Simulation summary

Be₈NbW₃ (P3m1) was studied in r²SCAN, where its principal EFG component V_zz at the Nb site equals -1.33 ×10²¹ V/m², its η of the EFG at Nb equals 0.00, its Nb quadrupolar coupling constant C_Q (absolute value) equals 10.3 MHz and its highest ν_NQR(Nb) equals 1.71 MHz.